First-principles data

* CH3C-covered Si-terminated NbSi2(10-12), surface cell area 1.53 nm²: optB88-vdW//rev-vdW-DF2 (remark: not checked against measurements; the surface itself rearranges) average formation energy per adsorbate at a coverage of 6.5 nm⁻², relative to gas-phase CH4 and H2 1.81 eV, average formation energy per adsorbate at a coverage of 7.8 nm⁻², relative to gas-phase CH4 and H2 1.92 eV, average formation energy per adsorbate at a coverage of 9.8 nm⁻², relative to gas-phase CH4 and H2 2.16 eV, average formation energy per adsorbate at a coverage of 10.4 nm⁻², relative to gas-phase CH4 and H2 2.33 eV
* SiGe (F-43m) with Al on 3.12% of the Ge sites (7.3×10²⁰ cm⁻³), ordered alloy, periodic array of neutral dopants, at the undoped r2SCAN lattice, no spin-orbit coupling: LAK on r²SCAN geometries (remark: the same calculation in HSE06 missed its lab check) rigid-band optical mass of the undoped host at the same hole density 0.334 m_e, unscreened plasma frequency ħω_p (rigid-band model of the undoped host, same hole density) 1.74 eV
* t-Hf0.5Zr0.5O2 (101) slab in vacuum (P42/nmc, 5 cation layers), 3.6 x 3.6 x 5.2 Å reference cell for hkl, interleaved Hf and Zr planes, top and bottom surfaces each with 1 H2O adsorbed per 45 Å² cell: r²SCAN on r²SCAN+rVV10 geometries (remark: not checked against measurements) total energy referenced to the bulk monoclinic (P21/c) crystal and isolated H2O molecules at T = 0 K 302.3 meV per cation, total energy of the corresponding bulk phase relative to the bulk m-phase (P21/c) 114.1 meV per cation
* beta-Ga2O3 (C2/m), F on O's site, threefold (two octahedral Ga neighbors) O site, charge +1, no free-carrier scattering, averaged over directions: HSE06 (partly with r²SCAN force constants) + T-matrix and Boltzmann transport (remark: the same calculation in r2SCAN missed its lab check on dopants that give free carriers; the defect's scattering is probably a little low) lattice heat conductivity for 1 × 10¹⁷ defects per cubic centimetre at 300 K 16.2 W/m·K, 300 K lattice thermal conductivity at a defect density of 1E18 cm-3 16.2 W/m·K, lattice thermal conductivity at 300 K for a defect concentration of 1 × 10¹⁹ cm⁻³ 16.1 W/m·K, κL at 300 K with 1 × 10²⁰ defects/cm³ 15.4 W/m·K, phonon thermal conductivity at 300 K and a defect density of 1 × 10²¹ cm⁻³ 11.7 W/m·K